First-principles data

Compound & System & Functional & Remark & Integrated IR absorption intensity per cell, polarised along the surface normal [km/mol] \\
\hline
α-cristobalite SiO2(101) surface with 4.9 single silanol groups per nm² & band of the Hf-O stretch of OH bonded to Hf (one mode per cell) at the reacting site before the step O-HfCl2(OH)* + H2O → O-HfCl(OH)2* + HCl (earlier: HfCl4 binds at O-H and loses Cl as HCl, then H2O replaces the grafted group's Cl with OH, releasing HCl), 1.6 nm² surface cell & rev-vdW-DF2 & not checked against measurements; less sure, as it couples to atoms that were held & 0.4 \\